With r2SCAN+U, we obtain for Cs2 Fe1 O5 Rb4 Zn1 (space group Cm, No. 8) a density of states effective mass for electrons of 0.45 mₑ, a conduction-band effective DOS at 300 K of 7.7e+18 per cm³, a separation between the lowest conduction band and the next one of the same spin of 0.83 eV, a valence band DOS mass of 20 mₑ, an effective DOS N$_v$ (T = 300 K) of 2.2e+21 per cm³ and a valence-band separation E$_{v1}$ − E$_{v2}$ within the VBM spin channel of 0.00 eV.